## TlLi<sub>2</sub>P [#225]
r2SCAN meta-GGA results
formation energy per atom: -0.38 eV/atom

## Al<sub>3</sub>ZnSc<sub>2</sub> [#166]
MACE-MPA-0 (machine-learned potential) results
formation energy per atom: -0.48 eV/atom